Q: What does DFT (r2SCAN) give for P42/nmc tetragonal HfO2, Ba on 3.12% of cation sites, compensating O vacancies on 1.56% of O sites (Hf31BaO63 SQS supercell, one configuration, matched to the polar phase's (111) plane at +1% biaxial strain, own lowest-energy orientation) (remark: not checked against measurements; the tetragonal cell is distorted, and is tetragonal only on average)?
A: The shortest edge of the pseudocubic cell is 5.127 Å, the middle edge of the pseudocubic cell is 5.132 Å and the longest edge of the pseudocubic cell is 5.143 Å.